First-principles data

| Formula | Space group | Method | Average volume per atom [A^3/atom] |
|---|---|---|---|
| rhombohedral Re2Mo3W3Zr4 | R-3m | r2SCAN | 18.1 |
| Fe6CoSb4 | P4/mmm | r2SCAN | 18.1 |
| tetragonal LaCsTe4 | P4/nbm | r2SCANh | 40.1 |
| rhombohedral Pd3Te2 | R32 | PBEsol | 20.8 |
| Ge3N4 | I-43d | r2SCAN | 11.3 |
| RbKPdTeO5 | C2/m | r2SCAN | 19.0 |
| trigonal Ga2Pt2Mg3Ca | P3m1 | PBEsol | 19.2 |
| monoclinic IrCo2Ge3As3 | Pc | r2SCAN | 15.9 |